With DFT-r2SCAN, we obtain for Mg on Hf's site next to Si on Hf's site in HfZrO4 [Pc] (polar orthorhombic phase, Hf and Zr in alternate (001) planes, charge -2, atom: O with 1 Si at 1.69 Å, 2 Zr at 2.15 to 2.33 Å and 1 Mg at 2.19 Å, 1.7 Å from the defect) a QTAIM atomic charge of O in the ground state of -1.54 e and a Δq<sub>Bader</sub>(O) relative to the pristine bulk of -0.22 e. With r2SCAN on r2SCAN+rVV10 geometries, we obtain for an O atom (in O2; bonded to O; accepting an H bond from N) of reacted O3 (split into O2 (on Si) and H2NO (with NH2 from the slab, with no bond to the surface)) on amorphous Si<sub>2</sub>N<sub>2</sub>O slab with 1.7 NH<sub>2</sub>/nm², 3.4 OH/nm² and 3.4 NH/nm² on its surface (coverage 0.85 per nm²) (remark: one small patch, and a learned potential made the glass; the surface is metastable, as it has a lower form; other products may be lower; less sure, as electrons probably drifted into a level that the hole pulls down) an O Bader charge (core-hole state, incl. hole charge) of -0.16 e and an adsorbate Bader electron gain in the core-hole state (overstates charge transfer) of 0.43. With r2SCAN on r2SCAN+rVV10 geometries, we obtain for an O atom (in C6O6W; bonded to C; 3.3 Å above the adsorbate-free surface's top heavy atom; one of 3 alike) of reacted W(CO)6 (turned into C6H2NO6W (with NH2 from the slab, on Hf)) on aminated m-HfO<sub>2</sub>(001) with 3.8 bridging NH<sub>2</sub>/nm² and 3.8 bridging OH/nm² (coverage 0.95 per nm²) (remark: the surface is metastable, as it has a lower form; other products may be lower) an atoms-in-molecules (AIM) charge on O in the ground state of -1.15 e, an O Bader charge (core-hole state, incl. hole charge) of -0.69 e, an adsorbate Bader electron gain in the core-hole state (overstates charge transfer) of 0.13 and an initial-state O 1s CLS range over like atoms (max − min) of 0.06 eV. Calculations on an O atom (bonded to C, and to Ti of the surface; accepting an H bond from O) of intact adsorbed hexafluoroacetylacetone (enol) on TiN(111) with a full NH adlayer extending the nitrogen sublattice (coverage 1.08 per nm²) with r2SCAN on r2SCAN+rVV10 geometries (remark: an idealized termination; a bond of the surface opens) yield an atoms-in-molecules (AIM) charge on O in the ground state of -1.12 e, an O Bader charge (core-hole state, incl. hole charge) of -0.68 e and an adsorbate Bader electron gain in the core-hole state (overstates charge transfer) of 0.48. Calculations on a surface O atom (bonded to H and Al, and to Zn of the adsorbate; 0.5 Å below the adsorbate-free surface's top heavy atom) beside the adsorbed product of the step O-H* + ZnEt2 → O-ZnEt* + C2H6 on amorphous Al2O3 with 7.2 OH per nm² (coverage 0.90 per nm²) with r2SCAN on r2SCAN+rVV10 geometries (remark: one small patch, and a learned potential made the glass; the surface is metastable, as it has a lower form; the product may have lower forms) yield an atoms-in-molecules (AIM) charge on O in the ground state of -1.41 e and an O Bader charge (core-hole state, incl. hole charge) of -0.83 e. With DFT-r2SCAN, we obtain for Sb on Ge's site next to a vacancy of Ge in rutile GeO2 [P42/mnm] (charge -3, atom: O with 1 Ge at 1.77 Å and 1 Sb at 1.86 Å, 1.9 Å from the defect) a QTAIM atomic charge of O in the ground state of -1.24 e and a Δq<sub>Bader</sub>(O) relative to the pristine bulk of 0.05 e. With r2SCAN on r2SCAN+rVV10 geometries, we obtain for a surface O atom (bonded to 3 Ru, and to W of the adsorbate; 0.1 Å above the adsorbate-free surface's top heavy atom) beside intact adsorbed WCl5 on (2×2)-O_hcp/Ru(0001) at θ_O = 0.25 (coverage 0.99 per nm²) an atoms-in-molecules (AIM) charge on O in the ground state of -0.99 e and an O Bader charge (core-hole state, incl. hole charge) of -0.71 e. With DFT-r2SCAN, we obtain for oxygen at an interstitial site in hexagonal NbSi<sub>2</sub> [P6<sub>2</sub>22] (most stable site, O next to 2 Si) an O Bader charge of -1.72 e and a volume of the O atom's Bader basin of 9.9 Å^3. With DFT-r2SCAN, we obtain for Ge on Zr's site next to N on O's site in monoclinic ZrO2 [P21/c] (charge +1, on the O site with 3 Zr at 2.05 to 2.16 Å) a QTAIM charge of a single O atom 2.1 Å away from the defect centre of -0.94 e, a QTAIM charge of a single O atom 2.2 Å away from the defect centre of -1.31 e, a QTAIM charge of a single O atom 2.4 Å away from the defect centre of -1.32 e, a QTAIM charge of a single O atom 2.6 Å away from the defect centre of -1.34 e, a QTAIM charge of a single Zr atom 2.7 Å away from the defect centre of 2.62 e and a QTAIM charge of a single O atom 2.8 Å away from the defect centre of -1.31 e. With r2SCAN on r2SCAN+rVV10 geometries, we obtain for an O atom (bonded to C and Ti) of intact adsorbed Ti(OiPr)4 on adsorbate-free Cu (111) facet (coverage 0.67 per nm²) an atoms-in-molecules (AIM) charge on O in the ground state of -1.15 e. Calculations on a surface O atom (bonded to H and Ga, and to Ga of the adsorbate; 0.3 Å below the adsorbate-free surface's top heavy atom) beside the adsorbed product of the step O-GaEt2* + O3 → O-GaEt(CH2CH2-OOOH)* (earlier: GaEt3 binds at O-H and loses Et as C2H6) on hydroxylated β-Ga2O3(010), with 5.8 terminal OH and 5.8 bridging OH per nm² (coverage 0.73 per nm²) with r2SCAN on r2SCAN+rVV10 geometries (remark: the product may have lower forms) yield an atoms-in-molecules (AIM) charge on O in the ground state of -1.29 e and an O Bader charge (core-hole state, incl. hole charge) of -0.82 e. Calculations on an O atom (bonded to 3 Hf at 1.99 to 2.30 Å; 2.6 Å from the defect's centre; 4.4 Å into the monoclinic HfO2(010) from the electrode's outer plane) at interstitial H (4.2 Å into the monoclinic HfO2(010) from the electrode's outer plane) in a stack of (010)-oriented monoclinic HfO<sub>2</sub> between two (001)-oriented TiN electrodes with DFT-r2SCAN (remark: one small model of the interface; the stack has a lower, rebuilt form; includes a wider rearrangement of the stack; atoms move off their sites) yield an oxygen net charge from Bader partitioning of the ground-state density of -1.35 e. Calculations on nitrogen on the oxygen site adjacent to hydrogen at an interstitial site in rhombohedral LaAlO<sub>3</sub> [R-3c] (charge 0) with DFT-r2SCAN yield an average net Bader charge of 2 oxygen atoms at a distance of 3.1 Å from the defect centre of -1.55 e, a QTAIM charge of a single La atom 4.8 Å away from the defect centre of 2.15 e and a QTAIM charge of a single O atom 5.1 Å away from the defect centre of -1.55 e. With DFT-r2SCAN, we obtain for Al on Ti's site next to interstitial H in tetragonal SrTiO3 [I4/mcm] (charge 0, atom: O with 1 H at 0.97 Å, 1 Al at 1.95 Å, 1 Ti at 2.23 Å and 4 Sr at 2.65 to 3.00 Å, 1.0 Å from the defect) a QTAIM atomic charge of O in the ground state of -1.44 e and a Δq<sub>Bader</sub>(O) relative to the pristine bulk of -0.13 e. With r2SCAN on r2SCAN+rVV10 geometries, we obtain for an O atom (in C2H5O; bonded to C, and to 3 Ta of the surface) of reacted EtOH (split into C2H5O (on Ta) and H (on Ta)) on bare θ-TaN(0001), ending in Ta (coverage 1.12 per nm²) (remark: the surface is metastable, as it has a lower form; other products may be lower) an atoms-in-molecules (AIM) charge on O in the ground state of -1.23 e, an O Bader charge (core-hole state, incl. hole charge) of -0.77 e and an adsorbate Bader electron gain in the core-hole state (overstates charge transfer) of 0.43. With DFT-r2SCAN, we obtain for F on O's site next to a vacancy of Si in ZrSiO4 [I41/amd] (charge -3, atom: O with 2 Zr at 1.93 to 1.99 Å, 1.8 Å from the defect) a QTAIM atomic charge of O in the ground state of -1.15 e and a Δq<sub>Bader</sub>(O) relative to the pristine bulk of 0.33 e.